Calculated properties

Q: What does HSE06-D3(BJ)//r2SCAN+rVV10 give for the reaction SiHCl* → Si* + HCl(g) (elimination from an adsorbed fragment; the group's Cl leaves with one of its own H atoms) bridging neighbouring atoms of two dimers in one row (Ge and Ge) on otherwise clean Si(001)-(2×1) with a Ge top layer (2.36 nm² cell) (remark: not checked against measurements; a lower path may exist; the products lie above the transition state; the saddle covers only part of the step)?
A: The activation barrier relative to the start of the reaction pathway is 1.08 eV and the maximum uphill energy along the full pathway through desorption, from any state to any later one is 1.86 eV.

Q: What does HSE06 on r2SCAN geometries give for an H atom (neighbours In at 1.78 Å (which has 5 O), In at 1.94 Å (5 O); nearest O at 2.41 and 2.43 Å) at interstitial H (charge -1; as H on metal; nearest metals In at 1.8 Å, In at 2.0 Å, In at 2.9 Å, Zn at 3.0 Å and Zn at 3.0 Å) in amorphous In-Ga-Zn oxide (In:Ga:Zn = 1:1:2) (remark: such values missed their lab check, which had only other elements; a learned potential made the glass; usually not the lowest form at this charge; includes a lasting rearrangement of the glass)?
A: The ²H quadrupole coupling C_Q (eQV_zz/h) is 0.084 MHz and the EFG asymmetry parameter η is 0.01.

Task: estimate the HSE06 result for wurtzite AlN with 25% Sr and 25% Hf on the cation sublattice (stress-free, one quasi-random Al24Sr12Hf12N48 cell) (remark: the same calculation in r2SCAN+rVV10 missed its lab check).
Answer: kt² 11.6 %

Q: What does r2SCAN-D4//ωB97X-D3(BJ) give for the gas-phase dissociative ionization e⁻ + HfCpCl2 → HfCl2⁺ + Cp + 2 e⁻ (remark: not checked against measurements)?
A: The thermochemical threshold at 0 K is 12.03 eV.

Q: What does transition-state theory on ωB97M(2)//PBE0-D3(BJ) give for the gas-phase reaction Be(NEt2)2 → BeH(NEt2) + EtN=CHMe (remark: not checked against measurements; the saddle lies below the separated products)?
A: The log10 of the high-pressure-limit rate constant in s⁻¹ at 200 °C is -5.4, the log10 of the high-pressure-limit rate constant in s⁻¹ at 300 °C is -2.2 and the log10 of the high-pressure-limit rate constant in s⁻¹ at 400 °C is 0.1.

Task: estimate the r2SCAN+rVV10 result for the reaction RuO4 → RuO3* + O* at a full inhibitor layer of 1,3-dimethylimidazol-2-ylidene (bound by IMe → C5H7N2* + ½ H2; 3.8 per nm²), less one molecule per cell, on bare Ru(0001) (1.57 nm² cell) (remark: not checked against measurements; from a constrained structure, not a true saddle).
Answer: apparent barrier (transition state vs. separated reactants) -5.13 eV and change in transition-state energy due to the inhibitor (inhibited − uninhibited, most favorable site on each) 0.13 eV

Q: What does transition-state theory on rev-vdW-DF2//r2SCAN+rVV10 give for the reaction Ru(EtCp)2 → C14H17Ru* + H* (by C-H scission, on the surface's metal atoms; Ru(EtCp)2 = bis(ethylcyclopentadienyl)ruthenium) at a full inhibitor layer of pivalic acid (bound by tBuCOOH → C5H9O2* + ½ H2; 3.9 per nm²) on bare TiN(100) (1.78 nm² cell, gas at 10 Pa) (remark: not checked against measurements; from a constrained structure, not a true saddle; its electronic state is in doubt; the final products' energy is unknown; the reference layer relaxed to a lower form; with estimated vibrations)?
A: The log10(r_net / s⁻¹) per site at 150 °C, competing reactions neglected is -32.3, the log10(r_net / s⁻¹) per site at 250 °C, competing reactions neglected is -26.3 and the log10(r_net / s⁻¹) per site at 350 °C, competing reactions neglected is -22.2.

Task: estimate the HSE06 result for Os at the Hf position in monoclinic HfO₂ [P2₁/c] (net spin 3 μB at charge +1 and 2 μB at charge 0) (remark: the host also self-traps holes; such barriers missed their lab check, and real ones can be far lower).
Answer: classical activation energy for hole capture at charge 0, from the CC diagram 1.15 eV and Marcus hole-capture barrier, q = 0 1.00 eV

Q: What does r2SCAN give for C bound to the Ru vacancy in AlRu [Pm3̄m] (C next to 2 Al and 3 Ru)?
A: The shortest carbon-aluminum distance is 1.92 Å, the shortest carbon-ruthenium distance is 1.94 Å, the distance from C to the nearest occupied ideal Al lattice site is 1.50 Å and the C displacement from the center of the nearest Ru vacancy is 2.2 Å.

Q: What does HSE06 ΔSCF on r2SCAN+rVV10 geometries give for a surface O atom (bonded to 2 Zr, and to Hf of the adsorbate; 0.1 Å above the adsorbate-free surface's top heavy atom) beside intact adsorbed Hf(NMe2)4 on clean (1̄11)-oriented monoclinic ZrO₂ surface (coverage 0.75 per nm²) (remark: its lab check passed, but had no case like this)?
A: The O 1s binding energy (referenced to the vacuum level of the adsorbate-free surface, calibrated to one measured line) is 534.55 eV and the EB(O 1s) − EB(substrate O 1s) is -0.63 eV.

Task: estimate the PBEsol result for P42/nmc-phase HfO₂ whose cation sites are 3.12% Sr and whose O sites are 1.56% vacant, the vacancies compensating the dopant (clamped to the polar phase's (001) plane at -2% biaxial strain, in its own lowest orientation, one quasi-random Hf31SrO63 cell) (remark: the same calculation in r2SCAN+rVV10 missed its lab check; the tetragonal cell is distorted, and is tetragonal only on average).
Answer: ΔE vs. polar Pca21 film 42.4 meV per formula unit

Q: What does PBE0-D3(BJ)//ωB97X-D3(BJ) give for Br atom loss from gaseous BeBr₂ to form BeBr (remark: not checked against measurements)?
A: The BDE(0 K) is 4.72 eV.

Task: estimate the PBEsol result for the Cu-Cu contact between fcc (111) faces with interfacial O at 3 at/nm² (listed from the bottom up, close-packed rows parallel, the two leads twinned) (remark: the same calculation in r2SCAN missed its lab check; an idealized interface).
Answer: W_sep at the weakest cut 2.65 J m-2

Task: estimate the HSE06//r2SCAN+rVV10 result for α-Al₂O₃(0001) bearing 15.3 bridging OH groups per nm², after uptake of 5.8 HF per nm² (1.37 nm² cell) (remark: a rebuilt layer, which a real surface needn't reach).
Answer: E_vac(modified) − E_vac(unmodified), each relative to the potential deep in the slab 1.49 eV

Task: estimate the r2SCAN+rVV10 result for a single Ru adatom on one layer of pseudomorphic Cu on Ir(111) (remark: the adatom is metastable, as it's lower once it enters or rearranges the surface; it's partly embedded in the top layer; the added element's arrangement is assumed).
Answer: adatom–surface-atom exchange energy -1.116 eV

Task: estimate the r2SCAN+rVV10 result for a rutile TiO₂ supercell (8 formula units) with 1 Ge substituting for Ti ((101) film clamped to the lattice of SnO2, space group P1, the ideal rutile cell's axes) (remark: not checked against measurements; the cell is polar, so this may be a frozen ferroelectric's response; undoped rutile TiO2 comes out much too soft; includes local shifts around the defects).
Answer: ionic polarization P_ion (nominal charges) 19.7 μC/cm²